First-principles data

* TiMoC in I-4m2, on the lattice of VMoC: GGA-PBEsol ρ_0 × λ (∥ c) 15.51 10⁻¹⁶ Ω m²
* Cu2Al3 in P-3m1: GGA-PBEsol ρ_0 × λ (∥ c) 14.23 10⁻¹⁶ Ω m²